Simulation summary

AlHMe2 adsorbed on amorphous SiO2 with 4.1 OH per nm², coverage 0.69 per nm², reacted: split into AlC2H6 (on O) and H (on Si), 1 Al-H bond opened
functional: ωB97M-V//r2SCAN+rVV10
remark: the same calculation in r2SCAN+rVV10 missed its lab check; one small patch, and a learned potential made the glass; counts from the monomer, though the vapour can be largely dimers; the surface is metastable, as it has a lower form; other products may be lower
reactive adsorption energy from the gas (negative if exothermic): -2.16 eV